Simulation summary

We ran r²SCAN on In on Cu's site at the top of the slip by 1/6[11-2] on (111) in copper (Cu) in Fm3̄m (remark: not checked against measurements) and found that its segregation energy at the site closest to the fault plane (negative = bound) is -0.119 eV and its change in fault energy per 1% of sites, estimated for a dilute random solid solution is -5.7 mJ/m².
When Mo on Ir's site at the coherent twin boundary on (111) in iridium (Ir) in Fm3̄m is calculated with r²SCAN (remark: not checked against measurements; the reference site may not be converged), the segregation energy at the site closest to the fault plane (negative = bound) is -0.122 eV and the minimum segregation energy among sites near the fault, negative if attractive is -0.133 eV.
When interstitial He at the single Shockley stacking fault (4,2) on (0001) in silicon carbide (SiC) in P6₃mc (6H polytype, Zhdanov notation read towards the Si face, charge state 0) is calculated with r²SCAN (remark: not checked against measurements), the segregation energy at the most favorable site in or next to the fault (negative if bound) is 0.000 eV.
When Pt on W's site at the coherent twin boundary on (112) in tungsten (W) in Im3̄m is calculated with RPBE on r²SCAN geometries (remark: not checked against measurements), the segregation energy at the site closest to the fault plane (negative = bound) is -0.602 eV and the minimum segregation energy among sites near the fault, negative if attractive is -0.792 eV.